DFT results

Q: What does RPBE//rev-vdW-DF2 give for the decomposition of H$_{2}$O* to OH* + H* over Al/Rh-terminated RhAl(110) in the presence of coadsorbed AlCl (3.0 nm⁻²) (1.01 nm² cell) (remark: not checked against measurements; the search may have missed a lower arrangement of the layer)?
A: The energy change of the surface reaction, each species adsorbed on its own is -0.20 eV.

Task: estimate the r²SCAN result for antipolar orthorhombic Pbca HfO$_{2}$ with 1.56% uncompensated O vacancies on the O sites (clamped to the polar phase's (001) plane at 0% biaxial strain, in its own lowest orientation, Hf32O63 cell) (remark: not checked against measurements).
Answer: short lattice constant of the pseudocubic cell 5.007 Å, intermediate edge length of the pseudocubic cell 5.029 Å and largest of the three pseudocubic cell lengths 5.244 Å

Q: What does r²SCAN+rVV10 on rescaled rev-vdW-DF2 geometries give for C49-TiSi$_{2}$(021), Si-terminated, with one top-plane Si replaced by Nb (axes a < c < b) (remark: the same calculation in rev-vdW-DF2 missed its lab check on pure metals; the real surface would probably be partly covered by its own adatoms; metastable, as the impurity lies lower away from the site)?
A: The Nb_Si defect formation energy with chemical potentials from solid Nb and solid Si is 1.42 eV and the impurity segregation energy, E(this site) − E(same site type 5.4 Å deep) is 0.21 eV.

Q: What does HSE06 give for Pd on In's site in zinc-blende InP (F-43m) (net spin 2 μB at charge -1 and 1 μB at charge -2) (remark: the spin is unsure; such values missed their lab check)?
A: The emission linewidth at 0 K for hole capture by the -2 charge state is 0.13 eV.

Task: estimate the r²SCAN result for Mn at the Σ7 (321)/[$\bar{1}$11] symmetric tilt GB in bcc Mo (most stable site, one solute atom per 0.93 nm²).
Answer: d$_{min}$(Mn-Mo) at the Mn solute 2.47 Å, Bader charge of solute Mn 0.01 e, on-site moment of the Mn solute by Hirshfeld population analysis 2.87 μ_B and Voronoi volume V$_{V}$ of solute Mn 15.0 Å³

Task: estimate the collision-limit rate theory on PBE0-D3(BJ)//ωB97X-D3(BJ) result for the gas-phase reaction of HfF$_{4}$ with HN(CH$_{3}$)$_{2}$ to form Hf(N(CH$_{3}$)$_{2}$)F$_{3}$ by proton transfer and HF elimination (remark: the same calculation in ωB97M-V missed its lab check on rates; no saddle was found, and the real rate may be far lower; the pair may be trapped as a complex; a second search found a slower path, over a saddle).
Answer: base-10 logarithm of an upper limit to the limiting high-pressure rate constant k$_{∞}$ in cm³ molecule⁻¹ s⁻¹ at 100 °C -23.2, base-10 logarithm of an upper limit to the limiting high-pressure rate constant k$_{∞}$ in cm³ molecule⁻¹ s⁻¹ at 200 °C -20.3, base-10 logarithm of an upper limit to the limiting high-pressure rate constant k$_{∞}$ in cm³ molecule⁻¹ s⁻¹ at 300 °C -18.4 and base-10 logarithm of an upper limit to the limiting high-pressure rate constant k$_{∞}$ in cm³ molecule⁻¹ s⁻¹ at 400 °C -17.0

Q: What does ωB97X-D3(BJ) give for the Ta(CH$_{3}$O)$_{5}$···HCOOH precursor complex on the gas-phase protolysis pathway to Ta(CH$_{3}$O)$_{4}$(HCOO) + CH$_{3}$OH (singlet)?
A: The tantalum–oxygen distance for the bond that the reaction cleaves is 1.98 Å, the Mayer bond order of the Ta–O bond broken in the reaction is 0.85, the hydrogen–oxygen distance for the bond that the reaction cleaves is 1.00 Å, the Mayer bond order of the H–O bond broken in the reaction is 0.87, the Ta-O internuclear distance for the bond formed in going from reactants to products is 3.89 Å and the Mayer bond order of the new Ta–O bond made by the reaction is 0.00.

Task: estimate the LAK on r²SCAN geometries result for the O atom (of those within 4 Å) whose 1s level changes most at an O vacancy (charge +2) in amorphous Ga-Zn oxide (Ga:Zn = 5:1) (remark: such values missed their lab check; a learned potential made the glass; some sites include a lasting rearrangement of the glass).
Answer: 5-site mean of the magnitude of C_Q = eQV_zz/h for O-17 bound to 3 Ga and 1 Zn 2.96 MHz

Task: estimate the r²SCAN result for interstitial Ti in cubic Sc2O3 (Ia-3) (remark: this charge state isn't settled).
Answer: d$_{NN}$(Ti–O) at q = +1 2.15 Å

Task: estimate the RPBE result for N$_{2}$H$_{4}$ on unpassivated, bare Pd(111) (coverage 0.95 per nm², intact) (remark: the same calculation in r2SCAN+rVV10 missed its lab check).
Answer: adsorption energy E$_{ads}$ (negative = exothermic) -0.56 eV

Task: estimate the r²SCAN+rVV10 on rescaled rev-vdW-DF2 geometries result for a single Nb-for-Si substitution in the top atomic plane of the Mo/Si-terminated tetragonal MoSi$_{2}$(110) slab (remark: the same calculation in rev-vdW-DF2 missed its lab check on pure metals).
Answer: Nb_Si defect formation energy with chemical potentials from solid Nb and solid Si 0.33 eV and impurity segregation energy, E(this site) − E(same site type 4.5 Å deep) -2.07 eV

Task: estimate the rev-vdW-DF2 on r²SCAN+rVV10 geometries result for the reaction Al-N + NH3 → Al-NH2 + H-N of one molecule with one Al-N bond in non-crystalline Al$_{3}$O$_{3}$N (at one 1.88 Å bond picked for a low transition state and for a low product, with the attacked Al bonded to 4 O and 1 N, and the leaving N to 4 Al at angles of 89°, 109° and 110° to the bond) (remark: barely checked against measurements; a learned potential made the glass; other bonds change too; probably about 0.2 eV too low, to judge by coupled cluster on molecules; the search is unsure in glasses with a metal; includes the molecule's move from another atom, where it may react more easily; the attacked bond doesn't fully break).
Answer: energy barrier relative to the most stable pre-reaction complex at the bond 0.82 eV

Task: estimate the PBEsol on HSE06 geometries result for the (C$_{\mathrm{O}}$ + Sc$_{\mathrm{Hf}}$) complex in monoclinic HfO$_{2}$ (charge 0, spin 1/2, on the O site with 3 Hf at a mean 2.08 Å, about C1 symmetry, nucleus: Sc with 6 O at 2.11 to 2.22 Å and 1 C at 2.29 Å, part of the defect, 2.29 Å from the atom with the most spin) (remark: transition-metal guests' couplings missed their lab check).
Answer: a$_{iso}$(⁴⁵Sc) 9.22 MHz and ⁴⁵Sc dipolar hyperfine coupling constant T (A$_{∥}$ = a$_{iso}$ + 2T) 2.79 MHz

Task: estimate the ωB97M-V/SMD//B3LYP-D4 result for H$_{3}$PO$_{4}$-assisted hydrolysis of the Si–O bond in Si(OH)$_{3}$-OTi(OH)$_{3}$ (titanium silicate cluster model) in aqueous solution (3 further explicit waters, etchant at 1 mol/L, associative path) (remark: this method missed its lab check; includes the metal's uptake of water; the metal may hold too few waters; forms with a further bridge, which can be much lower, were left out).
Answer: ΔG$_{RC}$ relative to isolated reactants (T = 25 °C) -28.1 kJ/mol, relative Gibbs free energy of TS1 (Si-O bond forming and 2 H transfers, 25 °C, separated reactants set to zero) 48.0 kJ/mol, free energy of the adduct intermediate relative to the isolated reactants at 25 °C 41.9 kJ/mol, ΔG$_{TS2}$ relative to the free reactants (Si-O breaking, T = 25 °C) 53.3 kJ/mol and product-complex free energy at 25 °C, referenced to the free reactants 1.6 kJ/mol

Q: What does r²SCAN on HSE06 geometries give for the point defect N$_{\mathrm{i}}$ in ZnO (charge 0, spin 1/2, about Cs symmetry)?
A: The total net spin on nitrogen atoms is 0.73 electrons, the total net spin on oxygen atoms is 0.22 electrons and the total net spin on zinc atoms is 0.05 electrons.

Task: estimate the r²SCAN result for a Ga atom (with a share of the trapped electrons; neighbours O at 1.83, 1.98 and 2.03 Å; nearest metal In at 2.71 Å; 1.55 Å from the defect) at an O vacancy (charge 0; the missing O was bonded to 1 In and 2 Ga; nearest metals In at 1.2 Å, Ga at 1.6 Å, Ga at 3.2 Å, Ga at 3.3 Å and Ga at 3.4 Å) in non-crystalline In–Ga–Zn oxide with [In]:[Ga]:[Zn] = 1:4:1 (remark: such values missed their lab check; a learned potential made the glass; includes a lasting rearrangement of the glass).
Answer: ⁷¹Ga C_Q -28.1 MHz and electric field gradient asymmetry parameter 0.65